First-principles data

* KAgTe (potassium silver telluride) in P-6m2: PET-MAD-S 1.6 (machine-learned potential) (remark: without LO-TO splitting) highest optical phonon frequency at Γ 141 cm^-1
* In2Al5As6Sb in R3m, -0.75% biaxial strain in the (0001) plane: DFT (PBEsol) energy difference ΔE with respect to the unstrained lattice 0.995 meV per atom, direction-averaged in-plane stress σip (positive for tension) -0.857 GPa
* Ta3Cu in P4/mmm: SOGGA density of states within about 0.2 eV of the Fermi energy 0.935 states/eV per atom, Fermi velocity averaged over the Fermi surface 3.553 10⁵ m/s
* ordered In0.5Al0.25Ga0.25Se in C2: MACE-MPA-0 (machine-learned potential) G_Hill 8.32 GPa, VRH-averaged elastic modulus E 21.23 GPa, max. Γ phonon freq. (computed cell) 340.6 cm^-1, ν (Hill average) 0.275, vL (polycrystal) 2.388 km/s, shear sound speed (polycrystalline) 1.329 km/s
* intermetallic PtAu3 in Pmmm: DFT-LDA density of states within about 0.2 eV of the Fermi energy 0.385 states/eV per atom, Fermi velocity averaged over the Fermi surface 7.497 10⁵ m/s
* monoclinic BaCO3: MGGAC theoretical minimum direct band gap 5.465 eV
* Y4Sc2WO12 (yttrium scandium tungsten oxide) in P1: PET-MAD-S 1.6 (machine-learned potential) bulk modulus K 150 GPa
* Al2B (aluminum boride) in P-3m1: r2SCAN meta-GGA density of states within about 0.2 eV of the Fermi energy 0.249 states/eV per atom